a free-standing (-111) film of 6 cation layers cut from monoclinic (P21/c) Hf0.5Zr0.5O2, Hf and Zr in alternate planes, bare, doped with 2 Sc for Hf and 1 O vacancy per 44 Å² cell, dopants in the outermost cation layer / LDA on r²SCAN+rVV10 geometries (remark: the same calculation in r2SCAN+rVV10 missed its lab check) / segregation energy from the film center, negative if favorable -0.726 eV per Sc